Calculated properties

formula, space group, case, functional, remark, result
HfO2, Pca21, "N on O's site next to Si on Hf's site, charge -1, at a 4-fold site of O, C1 symmetry, local vibrational mode: the 2nd highest of 3, mainly a stretch of O-Si", DFT (r2SCAN), "its lab check passed, but had no case like this; the structure may be metastable in r2SCAN", "harmonic frequency ω 847 cm-1; harmonic frequency with the defect's ²⁸Si replaced by ³⁰Si 839 cm-1; harmonic LVM frequency (defect nitrogen as ¹⁵N instead of ¹⁴N) 845 cm-1; ω_harm (¹⁶O→¹⁸O, one O at 1.67 Å from defect Si) 828 cm-1"
MoN, Pnma, "C_i migration, at rest C takes a site of N and pushes that atom out, in the slowest direction, along [100]", PBEsol + harmonic transition-state theory on rescaled r2SCAN geometries and vibrations, "not checked against measurements; a lower path may have been missed; most of the impurity would be trapped at vacancies, so a measured diffusivity would be lower; reaching this path from the most stable site may cost more", base-10 logarithm of the diffusivity D (m²/s) at 100 °C -60.2; base-10 logarithm of the diffusivity D (m²/s) at 400 °C -36.1; base-10 logarithm of the diffusivity D (m²/s) at 800 °C -25.0; activation energy for diffusion from the Arrhenius slope at 400 °C 4.00 eV; base-10 logarithm of the Arrhenius prefactor for diffusion in m²/s at 400 °C -6.2
layered hexagonal (held flat) GaN with Lu on 33.3% of the cation sites, -, "clamped to the wurtzite phase's (0001) plane at +3% biaxial strain, one quasi-random Ga32Lu16N48 cell", HSE06 on r2SCAN+rVV10 geometries, not checked against measurements, "energy of the highest occupied state measured from the wurtzite film's, with the anions as the common reference 0.59 eV; bottom of the conduction band relative to that in the wurtzite film after aligning at the anion sites 0.21 eV"
"amorphous mixed oxide of indium, gallium and zinc in the atomic proportions 3:1:2", -, "Ga atom (with a share of the trapped electrons; neighbours O at 1.88, 1.90 and 1.93 Å; nearest metal Zn at 2.41 Å; 2.97 Å from the defect) at interstitial H (charge -1; as a hydroxyl; nearest metals Ga at 2.3 Å, In at 2.6 Å, In at 2.8 Å, In at 2.8 Å and Ga at 3.0 Å)", HSE06 on r2SCAN geometries, "such values missed their lab check; a learned potential made the glass; it may ionize in a larger cell; metals trap two of the electrons, and in HSE06 such forms are almost never as stable as charge +1; the sign means little, as η is near 1", ⁷¹Ga quadrupolar coupling constant C_Q 11.9 MHz; ηQ 0.71
protolytic elimination of HCl from AlCl2F + HF to form AlClF2 in the gas phase, -, -, transition-state theory with Eckart tunneling on CCSD(T)//ωB97X-D3(BJ), "the same calculation in ωB97M-V missed its lab check on rates; in ωB97M-V at 300 °C it's limited by collisions, so only an upper bound; overstated, as the saddle lies below the reactants", "log10 rate constant (cm3 molecule-1 s-1, 100 °C, high-P limit) -9.3; log10 rate constant (cm3 molecule-1 s-1, 200 °C, high-P limit) -9.4; log10 rate constant (cm3 molecule-1 s-1, 300 °C, high-P limit) -9.8; log10 rate constant (cm3 molecule-1 s-1, 400 °C, high-P limit) -10.1"
amorphous InGaZnO4, -, "O vacancy holding one H (charge 0; as H on metal; the missing O was bonded to 1 Ga and 3 Zn; nearest metals Zn at 1.7 Å, Zn at 1.9 Å, Ga at 2.1 Å, Zn at 2.2 Å and In at 3.4 Å)", hybrid DFT (HSE06), not checked against measurements; a learned potential made the glass; it may ionize in a larger cell, ΔE vs. the mean of the q+1 and q−1 charge states (state q never stable if ΔE > 0) 1.02 eV
InP, -, "Si-for-P substitution, charge 0, spin 1/2, about Cs symmetry, nucleus: Si with 4 In at 2.55 to 2.65 Å, part of the defect and with the most spin", hybrid DFT (HSE06), sensitive to the k-mesh, spin density integrated over the atom's Voronoi cell 0.280 electrons; s-orbital spin population in the atom's PAW sphere 0.003 electrons; site-projected net spin of p character (PAW sphere) 0.104 electrons; d contribution to the site's PAW-sphere spin magnetisation 0.002 electrons
Al(CH3)2Cl + BCl3 → Al(CH3)Cl2 + BCl2CH3 ligand-exchange transition state in the gas phase, -, singlet path, ωB97X-D3(BJ), -, r(Al–C) for the bond being broken 1.99 Å; Mayer bond order for the Al-C bond being cleaved 0.89; r(B–Cl) for the bond being broken 1.83 Å; Mayer bond order for the B-Cl bond being cleaved 1.01; incipient Al–Cl bond distance 2.43 Å; Mayer bond index for the forming Al-Cl bond 0.41
monoclinic ZrO2, P21/c, "pair made of a Ta-for-Zr substitution and H in an interstitial position, charge -1, spin 1/2, about C1 symmetry, nucleus: O with 2 Zr at 2.03 to 2.16 Å and 1 Ta at 2.07 Å, 2.07 Å from the atom with the most spin", r2SCAN on HSE06 geometries, -, nuclear quadrupole coupling constant of ¹⁷O -1.08 MHz; spin density integrated over the atom's Voronoi cell 0.033 electrons
a 4-atom Re cluster on bare ZrN(100), -, "lowest form found, unreacted with the surface", RPBE, the same calculation in r2SCAN+rVV10 missed its lab check, "energy gain per atom on clustering of isolated adatoms (positive if clustering is favorable) 1.45 eV; energy per metal atom referenced to the bulk phase of the metal 2.18 eV; per-atom atomization energy of the supported cluster, to free atoms and the bare surface 4.87 eV; energy required to break up into separate 2- and 2-atom clusters on the surface 2.91 eV"
a-InZnO (In:Zn = 1:1), -, "O atom (bonded to 2 In and 2 Zn; 2.60 Å from the defect) at interstitial H (charge -1; as H on metal; nearest metals In at 1.8 Å, In at 1.9 Å, Zn at 2.9 Å, Zn at 3.0 Å and Zn at 3.2 Å)", DFT (r2SCAN), such values missed their lab check; a learned potential made the glass; usually not the lowest form at this charge, ¹⁷O quadrupolar coupling constant C_Q 1.58 MHz; ηQ 0.19
WN, Pm-3m, Ar at a vacancy trap on the W sublattice, DFT (r2SCAN), "not checked against measurements; the lowest interstitial has a host atom off its site, which may take a high barrier to reach; in the undisturbed crystal it would dissolve less, bind to vacancies much more strongly and perhaps move faster; the small cell strains the interstitial, raising its energy", log10 of the vacancy concentration per host atom required to trap 50% of the Ar at 100 °C -78.3; log10 of the vacancy concentration per host atom required to trap 50% of the Ar at 400 °C -43.5; log10 of the vacancy concentration per host atom required to trap 50% of the Ar at 800 °C -27.3
ligand-exchange pathway from TaHCl4 + AlH3 to TaH2Cl3 + AlH2Cl in the gas phase, -, -, collision-limit rate theory on ωB97M-V//ωB97X-D3(BJ), "not checked against measurements; no saddle was found, and the real rate may be far lower; one step's saddle wasn't found in DFT; the pair may be trapped as a complex", upper-bound log₁₀[k∞(100 °C)/(cm³ molec⁻¹ s⁻¹)] -9.4; upper-bound log₁₀[k∞(200 °C)/(cm³ molec⁻¹ s⁻¹)] -9.3; upper-bound log₁₀[k∞(300 °C)/(cm³ molec⁻¹ s⁻¹)] -9.3; upper-bound log₁₀[k∞(400 °C)/(cm³ molec⁻¹ s⁻¹)] -9.2
the reaction RuCl2(CO)3* + H* → RuCl(CO)3* + HCl* on Al-terminated RuAl(100) precovered with 13.0 H per nm², -, 1.07 nm² cell, harmonic transition-state theory on rev-vdW-DF2, "this method missed its lab check on clean surfaces' barriers; the layer rearranges into a higher form than its reference, and a lower one may exist; it may split as it lands; only an estimate, as no saddle converged; may be too fast, as any rise to the separated fragments isn't counted", log10 of the forward rate constant in site⁻¹ s⁻¹ at 200 °C and unit coverages -10.6; log10 of the forward rate constant in site⁻¹ s⁻¹ at 300 °C and unit coverages -6.4; log10 of the forward rate constant in site⁻¹ s⁻¹ at 400 °C and unit coverages -3.4
α-cristobalite SiO2(101) surface with 4.9 single silanol groups/nm², -, "reaction O-SiH2(NEt2)* + NH2 → O-SiH2(NEtCHMe)* + NH3 (hydrogen abstraction by a radical; following O-H* + SiH2(NEt2)2 → O-SiH2(NEt2)* + HNEt2; the grafted Si is bonded to one O of the surface), 1.63 nm² cell", HSE06-D3(BJ)//r2SCAN+rVV10 with a CCSD(T) cluster correction, not checked against measurements, adsorption energy E_ads of the reactant (negative = exothermic) -0.39 eV
wurtzite AlN, P63mc, "Y on Al's site next to Zn on Al's site, charge +1, spin 1, about C1 symmetry, nucleus: Al with 4 N at 1.85 to 1.88 Å, 1.87 Å from the atom with the most spin", PBEsol on HSE06 geometries, the isotropic part lacks core polarization, isotropic ²⁷Al HFCC -8.38 MHz; axial part b of the aluminum-27 hyperfine interaction (A∥ = A_iso + 2b) 0.24 MHz
TiTaN2, I41/amd, "Mn-for-Ti substitution, an ordered alloy", DFT (r2SCAN), -, Bader charge on Mn 1.33 e; local magnetic moment on Mn 4.00 μB; V_rel 1.8 Å³; shortest manganese-nitrogen distance 2.17 Å
H diffusion along the Σ11 (113)[1-10] symmetric tilt grain boundary in fcc Cu, -, -, RPBE, the same calculation in r2SCAN missed its lab check, energy of substitutional H relative to the lowest-energy H configuration there 0.68 eV; ΔE(H_i) relative to the most stable H state there 0.00 eV
interstitial C near the interface of SiO2 on Si(001) (model 2), -, "1.3 Å into the Si from interface 1, bonded to 3 Si at charge +1, bonded to 3 Si at charge -2, Fermi level at the VBM of Si, against graphite", hybrid DFT (HSE06), one site in one model; not checked against measurements, defect formation energy E_f for q = 0 2.22 eV; defect formation energy E_f for q = -1 3.68 eV
the gas-phase dissociative electron attachment e⁻ + CrO2(OiPr)2 → CrO(OiPr)2 + O⁻, -, -, PBE0-D3(BJ)//ωB97X-D3(BJ), not checked against measurements; the double hybrid and the other functionals disagree, thermodynamic threshold energy at 0 K 2.83 eV
GaN, -, "pair made of a Mn-for-Ga substitution and Be in an interstitial position, charge +2, spin 2, about Cs symmetry, nucleus: Ga with 4 N at 1.94 to 1.98 Å, 3.15 Å from the atom with the most spin, mean of 2 alike", PBEsol on HSE06 geometries, -, nuclear quadrupole coupling constant (NQCC) of gallium-69 8.84 MHz; spin density integrated over the atom's Voronoi cell 0.004 electrons
a-InZnO (In:Zn = 1:3), -, "Zn atom (bonded to 4 O; 2.44 Å from the defect) at interstitial H (charge -1; as H on metal; nearest metals Zn at 1.7 Å, Zn at 1.8 Å, Zn at 2.4 Å, Zn at 3.0 Å and Zn at 3.3 Å)", HSE06 on r2SCAN geometries, such values missed their lab check; a learned potential made the glass; it may ionize in a larger cell; usually not the lowest form at this charge, ⁶⁷Zn quadrupole coupling constant (C_Q) 16.5 MHz
a-HfO2 on a-InGa3Zn2O8, -, "Ti on Ga's site with added H (charge +2; 2.7 Å into the amorphous InGa3Zn2O8 from the interface; nearest its centre are O at 1.1 Å, H at 1.4 Å and Ti at 1.4 Å) in a stack", PBEsol on HSE06 geometries, atoms' shifts narrowly missed their lab check; one small model of the interface; includes a wider rearrangement of the stack, "initial-state O 1s BE with the defect minus that without it, for one atom 3.4 Å from the defect center 0.33 eV; initial-state In 3d BE with the defect minus that without it, for one atom 3.4 Å from the defect center 0.12 eV; initial-state O 1s BE with the defect minus that without it, for one atom 3.5 Å from the defect center -0.01 eV; initial-state Ga 2p BE with the defect minus that without it, for one atom 3.7 Å from the defect center 0.12 eV; initial-state Zn 2p BE with the defect minus that without it, for one atom 4.6 Å from the defect center -0.03 eV"
a-GaZnO (Ga:Zn = 5:1), -, "Ga atom (bonded to 4 O; 3.19 Å from the defect) at an O vacancy holding two H (charge +2; as one H on metal and a hydroxyl; the missing O was bonded to 3 Ga; nearest metals Ga at 1.8 Å, Ga at 2.0 Å, Ga at 2.2 Å, Ga at 3.1 Å and Zn at 3.6 Å)", LAK on r2SCAN geometries, "such values missed their lab check; a learned potential made the glass; the sign means little, as η is near 1", ⁷¹Ga quadrupolar coupling constant C_Q 17.9 MHz
solid Pd(C8H5F3NO)2 (C8H5F3NO has SMILES [O-]C(=Cc1ccccn1)C(F)(F)F), -, "molecular crystal, space group P-1, 2 formula units per primitive cell", rev-vdW-DF2, -, wavenumber of the lowest-lying optical phonon at the Brillouin zone center 16 cm-1
rutile GeO2, P42/mnm, "Tc on Ge's site, charge 0, spin 3/2, about D2h symmetry, nucleus: Tc with 6 O at 1.97 to 1.98 Å, part of the defect and with the most spin", DD-PBE0 on HSE06 geometries, not checked against measurements, e²qQ/h of ⁹⁹Tc -16.1 MHz
"Si(OH)F2–CH3 + NH2O⁻(aq) (Si–C cleavage, low-k SiCOH cluster model)", -, "3 further explicit waters, etchant at 1 mol/L, associative path", DLPNO-CCSD(T)/CBS//B3LYP-D4 plus ωB97M-V/SMD solvation, this method missed its lab check; the change with temperature is unreliable, "log10 k (Eyring, per bond, k in s⁻¹, 80 °C, 1 M etchant) -6.8"
beta-Si3N4, -, "pair made of an Al-for-Si substitution and an O-for-N substitution, on the N site with 3 Si neighbours at a mean 1.73 Å, net spin 0 μB at charge 0 and 1 μB at charge -1", hybrid DFT (HSE06), "one charge is never the lowest (negative U); one vibration describes it poorly; such barriers missed their lab check, and real ones can be far lower", "classical h⁺ capture barrier (CCD curve crossing, q_initial = -1) 1.27 eV"
pristine Ir(111), -, "ordered monolayer of the carboxylic acid C13H23F3O2 (R-COOH → RCOO* + ½ H2, R = 12,12,12-trifluorododecyl), 3.93 molecules per nm², 1 per cell", BEEF-vdW on rev-vdW-DF2 geometries, not checked against measurements, surface work function prior to functionalisation 5.72 eV
GaAl3P4, P-43m, "interstitial Pt, an ordered alloy", G0W0@r2SCAN + r2SCAN relaxation energies, "a lower state may be missing; spin-orbit coupling matters here, and is left out; less sure for a partly filled d or f shell; a charge may not be stable; not converged with the cell's size; not checked against measurements", (2+/+) CTL above the VBM 0.21 eV
a-InZnO (In:Zn = 2:1), -, "In atom (bonded to 6 O; 3.46 Å from the defect) at an O vacancy (charge +2; the missing O was bonded to 3 In; nearest metals In at 2.4 Å, In at 2.5 Å, Zn at 2.8 Å, In at 3.2 Å and In at 3.4 Å)", DFT (r2SCAN), "such values missed their lab check, which had only other elements; a learned potential made the glass", indium-115 quadrupolar coupling C_Q -146 MHz; ηQ 0.72
the aqueous cleavage of the Si-O bond of Si(CH3)2(OH)-OSi(OH)3 (a cluster model of a low-k organosilicate) by H2F3⁻, -, "3 further explicit waters, etchant at 1 mol/L, associative path", ωB97M-V/SMD//B3LYP-D4, this method missed its lab check, Gibbs energy change ΔG for forming the prereaction complex from the separated reactants at 25 °C -2.5 kJ/mol; G(TS1) − G(separated reactants) for Si–F bond formation with H transfer at 25 °C 62.6 kJ/mol; free energy of the adduct intermediate relative to the isolated reactants at 25 °C 58.3 kJ/mol; Gibbs free energy of TS2 (Si–O bond cleavage) relative to the separated reactants at 25 °C 60.7 kJ/mol; Gibbs energy ΔG of the post-reactive complex relative to the reactants at infinite separation (25 °C) -5.0 kJ/mol